Computed values

1. Cs2NpBr4Cl2 [C2/m]: r²SCAN+U electrons per atom (filled shells, Cs 5p) 6.0, band centre from the valence band top (filled shells, Cs 5p) -6.56 eV, electrons per atom (filled shells, Np 6d) 2.2, electrons per atom (filled shells, Np 5f) 3.8, band centre from the valence band top (filled shells, Np 5f) -0.84 eV, electrons per atom (filled shells, Br 4p) 5.4
2. UO2Br [Cmcm]: r²SCAN+rVV10 electrons per atom (filled shells, Br 4p) 5.2, band centre from the valence band top (filled shells, Br 4p) -1.99 eV
3. W2MoTe4S2 [P3m1]: r²SCAN+rVV10 electrons per atom (filled shells, W 5d) 5.0, band centre from the Fermi level (filled shells, W 5d) -3.22 eV, electrons per atom (filled shells, Mo 4d) 5.5, band centre from the Fermi level (filled shells, Mo 4d) -2.32 eV, electrons per atom (filled shells, Te 5s) 1.8, band centre from the Fermi level (filled shells, Te 5s) -11.36 eV
4. Ti2AsTe6 [C2/m]: r²SCAN+rVV10 electrons per atom (filled shells, Ti 3d) 2.8, band centre from the Fermi level (filled shells, Ti 3d) -2.11 eV, electrons per atom (filled shells, As 4s) 1.9, band centre from the Fermi level (filled shells, As 4s) -10.81 eV, electrons per atom (filled shells, As 4p) 3.0, band centre from the Fermi level (filled shells, As 4p) -4.32 eV